| compound | space group | functional | bulk modulus [GPa] |
|---|---|---|---|
| FeRb3H6 | Fm-3m | GGA-PBEsol | 25 |